Simulation summary

| Formula | Space group | System | Theory | Remark | Surface energy [J/m²] | measured |
|---|---|---|---|---|---|---|
| Hf3ZrNb2Al2 | Pm | (010) surface | DFT-r2SCAN | - | 2.03 | - |
| (100)-oriented orthorhombic GeS surface | - | - | r²SCAN+D4 | - | 0.24 | - |
| (10-13)-oriented W2ReC3 surface | P-6m2, #187 | - | DFT-r2SCAN | - | 3.78 | - |
| (02-21)-oriented NbMo2Tc3 surface | P-3m1, #164 | - | r²SCAN+rVV10 | - | 3.32 | - |
| (100)-oriented RbTlZnSiTe4 surface | I222, #23 | - | DFT-r2SCAN | - | 0.16 | - |
| Sc2Os3Ge | R-3m | (0001) surface, another cut | DFT-r2SCAN | - | 1.61 | - |
| (010)-oriented CdZnAs4 surface | Cc, #9 | - | DFT-r2SCAN | - | 0.68 | - |
| Mg3GeBr3 | Pm-3m | (221) surface | DFT-PBEsol | - | 0.17 | - |
| (011)-oriented TaNiIr surface | Pnma, #62 | NM calculation | DFT-r2SCAN | - | 2.67 | - |
| (012)-oriented RbLiHgTe2 surface | Pnma, #62 | - | r²SCAN+rVV10 | - | 0.37 | - |
| (112)-oriented Mo3Si4 surface | I4/mmm, #139 | - | DFT-r2SCAN | - | 2.42 | - |
| (201)-oriented LiPd3H4 surface | Pbam, #55 | - | DFT-r2SCAN | - | 0.76 | - |
| (11-21)-oriented ReB surface | P-6m2, #187 | - | DFT-PBEsol | - | 3.73 | - |
| (110)-oriented Sc2Zr2O surface | Fd-3m, #227 | - | r²SCAN+rVV10 | - | 1.27 | - |
| PbSnIr2O6 | P63/m | (0001) surface | DFT-r2SCAN | may be polar | 0.80 | - |
| (110)-oriented LiZn2GaO4 surface | I-42m, #121 | - | DFT-r2SCAN | - | 1.30 | - |
| RuBe3 | I4/mmm | (211) surface | DFT-r2SCAN | - | 2.59 | - |
| (100)-oriented VO2Cl surface | Pnma, #62 | - | r²SCAN+rVV10 | - | 0.10 | - |
| (10-11)-oriented Na12Sr2Ca(CN2)9 surface | P-3m1, #164 | - | DFT-r2SCAN | may be polar | 0.81 | - |
| (011)-oriented antipolar orthorhombic ZrO2 surface | - | - | DFT-r2SCAN | - | 1.57 | ZrO2 (monoclinic, P21/c): mean surface energy = 3.4 J/m² (surface enthalpy, anhydrous surface, averaged over facets, calorimetry on nanoparticles) |
| (011)-oriented Zr5Mo surface | C2/m, #12 | - | DFT-r2SCAN | - | 1.78 | - |
| (501)-oriented Hf2Zr6Ta2O21 surface | Ima2, #46 | - | DFT-r2SCAN | - | 1.74 | - |
| (0001)-oriented Fe3CoSi4 surface | P3, #143 | - | DFT-PBEsol | - | 2.59 | - |
| (21-30)-oriented LuAlO3 surface | P63/mmc, #194 | - | DFT-r2SCAN | - | 1.26 | - |
| (211)-oriented NaCl-type ScO surface | - | - | DFT-r2SCAN | - | 1.21 | - |
| (110)-oriented ZrPtGe surface | F-43m, #216 | - | DFT-r2SCAN | - | 2.08 | - |
| (112)-oriented Nb3W surface | Immm, #71 | - | DFT-r2SCAN | - | 2.51 | - |
| (0001)-oriented Sc3In3Te4I4 surface | R3m, #160 | - | r²SCAN+rVV10 | - | 0.20 | - |
| Cu3Ta7O19 | P21/m | (100) surface | r²SCAN+U | - | 1.23 | - |
| (111)-oriented VS2 surface | I-4m2, #119 | - | DFT-r2SCAN | perhaps lowered by a distortion | 0.26 | - |
| (10-1)-oriented Mo3O6F2 surface | P2/m, #10 | - | DFT-r2SCAN | - | 0.47 | - |
| (112)-oriented ThSi2 surface | I41/amd, #141 | - | DFT-r2SCAN | - | 0.92 | - |